Simulation summary

At the DFT-PBEsol level, La2YIn3Te6 in C2/m shows an E_f of -1.0 eV atom⁻¹.
According to SCAN+rVV10, triclinic Co2Se2BrCl in P-1 (remark: doubtful: it includes the strain energy of another functional's geometry) has an E_f of -0.6 eV atom⁻¹.
At the PET-OMAD-S (machine-learned potential) level, rhombohedral Ti3Rh4Au in R-3m shows an E_f of -0.7 eV atom⁻¹.
According to DFT-r2SCAN, tetragonal Na4CdHgSn2Se8 in P-42m has an E_f of -0.8 eV atom⁻¹.
According to MACE-MPA-0 (machine-learned potential), hexagonal Hf6AuAs2 in P-62m has an E_f of -0.6 eV atom⁻¹.
At the MACE-MPA-0 (machine-learned potential) level, orthorhombic VZnPt7 in Imm2 shows an E_f of -0.3 eV atom⁻¹.
According to OFR2, triclinic Ga3AlP2SbAs in P1 (remark: doubtful: it includes the strain energy of another functional's geometry) has an E_f of -0.4 eV atom⁻¹.
At the SOGGA11 level, monoclinic Ca4BiSb3O14 in C2/m shows an E_f of -1.7 eV atom⁻¹.